First-principles data

DD-r2SCAN run on diamond cubic Si (space group Fd-3m), interstitial Os, in its lowest form at each charge finished: isotropic principal value of the elastic dipole (positive if it expands the crystal) (charge -1, Fermi level at the valence band top) = -0.9 eV